ScGa2Y3N6 in No. 12 by SevenNet-0 (machine-learned potential) -> lowest optical phonon frequency at Γ (imaginary shown as negative) 67.35 cm-1
InGaNAs in R3m by SevenNet-0 (machine-learned potential) -> lowest optical phonon frequency at Γ (imaginary shown as negative) 40.05 cm-1
Zr2Cd in No. 139 by MACE-MPA-0 (machine-learned potential) -> lowest optical phonon frequency at Γ (imaginary shown as negative) 95.93 cm-1
ordered Cd0.5Hg0.5Te in No. 115, -1% isotropic strain within the (100) plane by Stillinger-Weber (force field) -> lowest optical phonon frequency at Γ (imaginary shown as negative) 63.34 cm-1
Be2Ge in Fm-3m, +0.75% biaxial strain in the (110) plane by MACE-MPA-0 (machine-learned potential) -> lowest optical phonon frequency at Γ (imaginary shown as negative) 275.9 cm-1
Na6ZnGa2 in R-3m by PET-MAD-S 1.6 (machine-learned potential) -> lowest optical phonon frequency at Γ (imaginary shown as negative) 45.89 cm-1
BaCaMg4Sb4 in P2/m by PET-OMat-S (machine-learned potential) -> lowest optical phonon frequency at Γ (imaginary shown as negative) 61.13 cm-1
alpha-Ti in No. 194, under biaxial strain of +1% in the (0001) plane, other dimensions fixed by GGA-PBEsol -> lowest optical phonon frequency at Γ (imaginary shown as negative) 125.2 cm-1